DFT results

[r2SCAN+rVV10] Ru3 supported on H-capped Si(110), with a single H atom per top-layer Si atom, minimum-energy geometry found, adsorbate–surface reaction allowed (remark: this method missed its lab check; it reacts with the surface, and a lower structure may well be missing): energy gain per atom on clustering of isolated adatoms (positive if clustering is favourable) = 0.83 eV, energy per atom relative to the bulk metal = 1.36 eV, average binding energy per atom of the supported cluster, free-atom reference (positive = bound) = 5.31 eV